Crystal & Symmetry & Method & Remark & Result & measured \\
\hline
gamma-CuBr & F-43m & HSE06 & - & lattice constant a 5.730 Å; density 5.065 g/cm³; mean distance to the nearest neighbour 2.481 Å; mean distance from Cu to its 4 nearest neighbours 2.481 Å & a = 5.691 Å (zincblende), density 5.17 g/cm³ (zincblende) \\
Ta2IrCo3 & R-3m & r2SCAN & doubtful: the cells may be in different spin or electronic states, so their differences needn't come from the stated change & lattice constant a 4.714 Å; lattice constant c 12.79 Å & - \\
CrNbHfN3 & Imm2 & r2SCAN & - & lattice constant a 3.084 Å; lattice constant b 4.416 Å; lattice constant c 9.332 Å; density 9.549 g/cm³; mean distance to the nearest neighbour 2.145 Å; mean distance from Nb to its 6 nearest neighbours 2.230 Å & - \\
HfSnS4 & Cm & r²SCAN+D3(BJ) & - & lattice constant a 6.312 Å; lattice constant b 3.645 Å; lattice constant c 11.91 Å; density 5.158 g/cm³; mean distance to the nearest neighbour 2.554 Å; mean distance from Hf to its 6 nearest neighbours 2.544 Å & - \\